Computed values

O1 Sn1 (space group Pmn2_1) | LAK | hole mass (harmonic mean over directions) 0.735 m_e
Br2 Cu3 I1 (space group P-3m1) | GFN1-xTB (tight binding) | bulk modulus 68 GPa
Bi2 S3, sheet, lattice fixed to that of Bi2Se3 | HSE06@PBE | computed band gap 1.4 eV
H9 Re1 Sr1 (space group P6_3/mmc) | LDA | electron effective mass 1.37 electron masses